At the r²SCAN level, Na on Al's site in zinc-blende AlP in F-43m (charge -2) shows an on-site IFC of Na (isotropic) of 5.3 eV/Å². According to GGA-PBEsol, the Naᵢ defect in 3C-SiC (q = +1) has an on-site IFC of Na (isotropic) of 25.8 eV/Å². According to HSE, Na on Zn's site in ZnInGaO4 in R3m (ordered model, charge -1) (remark: its small supercell probably lowers the symmetry) has an on-site IFC of Na (softest axis) of 6.5 eV/Å², an on-site IFC of Na (intermediate axis) of 6.7 eV/Å² and an on-site force constant of Na along the stiffest direction of 7.8 eV/Å². According to r²SCAN, the Na(In) defect in cubic InP in F4̄3m (q = -2) has an on-site IFC of Na (isotropic) of 4.4 eV/Å². According to r²SCAN, the Na(B) defect in cubic BN (q = -2) has an on-site IFC of Na (isotropic) of 24.0 eV/Å². According to GGA-PBEsol, the Na(Al) defect in corundum (Al₂O₃) (q = -2) has an on-site IFC of Na (softest axis) of 8.6 eV/Å², an on-site IFC of Na (intermediate axis) of 14.3 eV/Å² and an on-site force constant of Na along the stiffest direction of 14.3 eV/Å². According to HSE, the Na(Ga) defect in β-Ga₂O₃ in C2/m (octahedrally coordinated Ga site, q = -2) has an on-site IFC of Na (softest axis) of 5.7 eV/Å², an on-site IFC of Na (intermediate axis) of 9.0 eV/Å² and an on-site force constant of Na along the stiffest direction of 9.7 eV/Å². At the r²SCAN level, the Na(C) defect in cubic diamond (C) (+1 charge state with 2 unpaired e⁻) (remark: rough, as its spin state depends on the k-points) shows an on-site IFC of Na (softest axis) of 16.1 eV/Å², an on-site IFC of Na (intermediate axis) of 17.5 eV/Å² and an on-site force constant of Na along the stiffest direction of 17.5 eV/Å².